Simulation summary

Calculations on monoclinic NaCuMn3Se4 (Cm) with r2SCAN yield a maximum magnetic moment on an individual atom of 4.17 μ_B, a saturation magnetisation μ_0M_s of 0.00 T and an energetic preference for ferromagnetism over the lowest-lying alternative ordering of -200 meV per magnetic atom.

With r²SCAN+rVV10, we obtain for tetragonal TaNbB2O8 (I-4m2) a computed minimum direct energy gap of 3.47 eV.

With r2SCAN, we obtain for A15 Nb3Ir a density of 11.46 g/cm^3, an energy relative to the most stable decomposition products of -115 meV atom⁻¹, a cohesion energy of 7.09 eV/atom and a DOS at the Fermi level of 0.54 per eV per atom. In experiments on it, the density is 11.52 g/cm³.

Calculations on triclinic FeOCl·2H2O (P1) with r2SCAN yield a formation energy from the elements of -1.11 eV/atom.